Simulation summary

amorphous InGaZnO4 (cooled at 270 K/ps), Zn atom (bonded to 4 O; 3.96 Å from the defect) at interstitial H (charge +1; as a hydroxyl; nearest metals Zn at 2.5 Å, Ga at 2.6 Å, In at 2.6 Å, Zn at 2.9 Å and In at 3.1 Å) by HSE06 on r2SCAN geometries (remark: such values missed their lab check; a learned potential made the glass; the sign means little, as η is near 1) -> ⁶⁷Zn quadrupole coupling constant (C_Q) -27.6 MHz